Computed values

crystal; space group; system; theory; remark; result
Y4CoPd; C2/c; -; r²SCAN+rVV10; -; density of states within about 0.4 eV of the Fermi level 1.029 states/eV per atom
Sc3Pd2Zn3; P-62m; (10-10) surface, 6.0 Å film; HSE06 hybrid DFT; doubtful; density of states within about 0.2 eV of the Fermi level 0.714 states/eV per atom
IrTi2O5; C2/m, monoclinic; -; r2SCAN meta-GGA; -; formation energy -2.3 eV/atom
Cr; Im-3m; (311) surface, 6.4 Å film; DFT (PBEsol); -; density of states within about 0.2 eV of the Fermi level 1.133 states/eV per atom
Sn3TiS4Se4; C2, monoclinic; -; r²SCAN+D3(BJ); -; "calculated widest gap near the Fermi level 0.377 eV; calculated gap between filled and empty levels 0.377 eV"
Cu2Ag3; P4/nmm, tetragonal; -; EAM (force field); -; bulk modulus 113 GPa
Pt5S2Se6Te2; P1, triclinic; Sb-for-Te substitution (site 1 of 2), 1 in 4; rVV10; -; density of states within about 0.4 eV of the Fermi level 0.300 states/eV per atom
SnPb4SSe4; R3m, rhombohedral; As-for-S substitution, 1 in 4; HSE06 hybrid DFT; -; "calculated widest gap near the Fermi level 0.257 eV; calculated gap between filled and empty levels 0.000 eV"